Ni₂Ag₂Sn₃ (space group Amm2) was studied in PET-OMat-S (machine-learned potential), where its volume equals 19.5 A^3/atom.